Simulation summary

| compound | symmetry | case | theory | volume [Å³ per atom] |
|---|---|---|---|---|
| Cd$_{2}$ZnSSe$_{2}$ | Cmc2$_{1}$, No. 36 | +2.4% uniaxial strain along [100] | hybrid DFT (HSE06) | 25.9 |
| Ag$_{9}$InSn$_{2}$ | P$\bar{6}$m2, No. 187 | +3% biaxial strain in the (0001) plane | DFT (r2SCAN) | 19.9 |